DFT results

formula	symmetry	system	method	remark	result
Al3Sc (scandium trialuminide)	Pm-3m, #221	Be diffusion via vacancies, substitutional on the Al site, paired with V_Al	PBEsol on r²SCAN geometries	not checked against measurements	solute–vacancy binding energy (positive = attractive) -0.05 eV
Re/Zn(0001) (single adatom)	-	-	r²SCAN+rVV10	functionals disagree on its spin	nearest-neighbor Zn distance at the lowest-energy site 2.33 Å; adatom height at the lowest-energy site, relative to the outermost atom of the clean surface 1.44 Å; q_Bader at the most stable adsorption site -0.37 e; unsigned Hirshfeld spin moment of the adatom in its ground-state adsorption site 1.81 μ_B
otherwise clean AlN(10-10) surface	-	reaction H* + H* → H2(g) (recombinative desorption) at two top atoms that face each other across a trough (Al-H and N-H), 1.23 nm² supercell	ωB97M-V//r²SCAN+rVV10	r2SCAN+rVV10 missed its lab check on barriers	activation energy 1.27 eV; Ea,rev (from adsorbed products) 0.12 eV; maximum uphill energy along the full pathway through desorption, from any state to any later one 1.41 eV
amorphous In-Zn oxide (In:Zn = 5:1)	-	In atom (bonded to 6 O at 2.11 to 2.49 Å), defect-free, quenched sample 5	r2SCAN	such values missed their lab check, which had only other elements; a learned potential made the glass	indium-115 quadrupolar coupling C_Q 196 MHz; electric field gradient asymmetry parameter 0.55
product complex of the vapor-phase ligand redistribution WH(CH3)5 + AlH3 → WH2(CH3)4 + AlH2(CH3)	-	singlet state	ωB97X-D3(BJ)	-	Al–C separation for the bond created by the reaction 1.95 Å; Al-C MBO (bond formed on reaction) 1.11
the reaction Al(N(CH3)2)(dmap)* → Al(N(CH3)2)* + dmap* on Al-terminated Ni2Al3(10-11)	-	dmap: 1-dimethylamino-2-propoxide	harmonic transition-state theory on RPBE//rev-vdW-DF2	-	log10(kf/s⁻¹) at 200 °C -7.7; log10(kf/s⁻¹) at 300 °C -4.2; log10(kf/s⁻¹) at 400 °C -1.7; log10 of the backward rate constant in site⁻¹ s⁻¹ at 300 °C and unit coverages -2.8
pristine (110) surface of rutile SnO2	-	ordered monolayer of the carboxylic acid C12H22O2 (R-COOH → RCOO* + H*, R = undec-10-enyl, H* on a surface anion)	optB88-vdW on rev-vdW-DF2 geometries	this kind of calculation missed its lab check; sensitive to the slab's thickness; at one density or more, not every molecule is bonded to the surface; at one density or more, protons moved, so the layer isn't quite the equation's product	surface coverage that minimizes the energy per molecule (out of 2.33, 3.11 and 4.66) 2.33 molecules/nm²
beta-Si3N4	P63/m	interstitial Ta, net spin 2 μB at charge +3 and 3 μB at charge +2	HISS	-	mass-weighted lattice relaxation ΔQ between the +3 and +2 charge states 0.62 amu^½ Å; largest atom displacement on changing charge state, +3/+2 0.04 Å
bare Cu(111) surface	-	C atom (bonded to 3 H and C; one of 3 alike) of intact adsorbed tBuOH, at a coverage of 1.14/nm²	RPBE ΔSCF on r²SCAN+rVV10 geometries	its lab check passed, but had no case like this; the hole is probably overscreened in this small cell	binding energy of the C 1s photoemission line (zero at the Fermi level, calibrated using one measured line) 284.92 eV
O-elimination step cyclo[C(CH2CO)CHCHCHCH]* → cyclo[C(CH2C)CHCHCHCH]* + O* on an Ir(100) slab	-	-	RPBE//rev-vdW-DF2	-	energy barrier for the surface reaction from the adsorbed initial state 0.98 eV
homogeneous gas reaction in which Ir(CH2CHCH2)(CO)3 and Zn(C2H5)2 swap ligands to yield Ir(C2H5)(CO)3 and Zn(CH2CHCH2)(C2H5)	-	-	PW6B95-D3(BJ)//ωB97X-D3(BJ)	not checked against measurements	ΔrH(298 K) 45.0 kJ mol⁻¹
β-gallium oxide	-	complex formed by Si replacing Ga and Li replacing Ga, charge +1, at a 4-fold site of Ga, C1 symmetry, local vibrational mode: the 3rd highest of 3, mainly a stretch of O-Si	r2SCAN	its lab check passed, but had no case like this; may lie within the host's longitudinal optical band	Δω_harm (²⁸Si→³⁰Si at defect Si) -6.5 cm^-1
hydroxylated hexagonal La2O3(0001) surface at a coverage of 10.0 OH nm⁻²	-	surface O atom (bonded to H and 3 La, and to Mo of the adsorbate; donating an H bond to Cl; 0.1 Å below the adsorbate-free surface's top heavy atom) beside intact adsorbed MoO2Cl2, at a coverage of 0.83/nm²	r²SCAN on r²SCAN+rVV10 geometries	one of several forms of this termination; the surface is metastable, as it has a lower form; partly dissociated, with a bond stretched by over 18%; a bond of the surface opens; a little less sure, as it converged slowly	Bader charge on core-ionised O, counting the hole's positive charge -0.86 e
Al2SbAs	P-4m2	Te on As's site, an ordered alloy	r²SCAN+rVV10 with HSE06 band edges + a hydrogenic model with r²SCAN's band mass	spin-orbit coupling matters here, and is left out; this method missed its lab check	ε(1+/0) − Ev 1.31 eV; Ec − ε(1+/0) 0.02 eV
cubic indium oxide	-	N replacing O, defect charge of -1	PBEsol	-	on-site spring constant k_min of nitrogen in the most compliant direction 12.3 eV/Å²; middle eigenvalue of the on-site force-constant matrix of N 13.3 eV/Å²; on-site spring constant k_max of nitrogen in the direction of greatest stiffness 21.2 eV/Å²
H-terminated Si0.25Ge0.75(001)-(2×1) apart from the reaction site, pseudomorphically strained to Si (−3.0%)	-	reaction Ge2H6(g) → GeH3* + GeH3* (dissociative adsorption) at the two atoms of one dimer (bare Si and bare Si), 2.36 nm² supercell	HSE06-D3(BJ)//r²SCAN+rVV10 with a ωB97M-V cluster correction	r2SCAN+rVV10 missed its lab check on barriers; a lower path may exist; one random arrangement of the alloy	Ea (relative to the adsorbed state) 0.61 eV; TS energy vs. separated reactants -0.06 eV; activation energy for the back reaction 2.71 eV; overall kinetic barrier (largest cumulative energy climb between any state and a later one) 0.61 eV